First-principles data

Compound, System, Method, Remark, Additional specific resistance due to the solute [fΩ m²], Resistance-area product [fΩ m²], Electron reflection coefficient R (mean) [%], Landauer conductance per unit area [×10¹⁵ S/m²]
Cu at the Σ5 (001) twist grain boundary in bcc Mo, "substituting for Mo, 2.01 solute atoms per nm²", r2SCAN + Landauer transport, this method missed its lab check on pure metals' clean boundaries; may not be converged, -0.030, 1.08, 57.2, 0.5279
carbon-containing Σ = 13 (431)[-111] symmetrical tilt boundary in body-centred cubic W, "interstitial, 0.98 solute atoms per nm²", PBEsol + Landauer transport, the same calculation in r2SCAN missed its lab check on pure metals' clean boundaries; the functionals differ widely on the added resistance; may not be converged, 0, 1.32, 54.6, 0.4122
fcc Ir Σ5(001) twist GB with Si solute, "substituting for Ir, 1.35 solute atoms per nm²", r2SCAN + Landauer transport, this method missed its lab check on pure metals' clean boundaries; may not be converged, 0.034, 0.638, 56.4, 0.8840
fcc Rh Σ9 (114)[1-10] symmetrical tilt grain boundary containing P, "substituting for Rh, 3.26 solute atoms per nm²", r2SCAN + Landauer transport, this method missed its lab check on pure metals' clean boundaries; the solute changed the boundary's structure; may not be converged, 0.142, 0.552, 56.6, 1.026
sulfur at a Σ7 (0001) twist boundary in hexagonal close-packed ruthenium, "substituting for Ru, 0.75 solute atoms per nm²", r2SCAN + Landauer transport, this method missed its lab check on pure metals' clean boundaries; may not be converged, 0.004, 0.631, 51.6, 0.8165
nitrogen occupying interstitial sites at the (011) twin boundary of MnP-structured NiSi, 1.51 solute atoms per nm², r2SCAN + Landauer transport, this method missed its lab check on pure metals' clean boundaries; may not be converged, 0.48, 2.32, 56.6, 0.2444
Cu substituting for Al at the Σ5 (310)[001] symmetric tilt grain boundary in θ-CuAl2, 1.1 solute atoms per nm², PBEsol + Landauer transport, the same calculation in r2SCAN missed its lab check on pure metals' clean boundaries; may include another fault beside the boundary; may not be converged, 0.031, 0.478, 31.4, 0.6561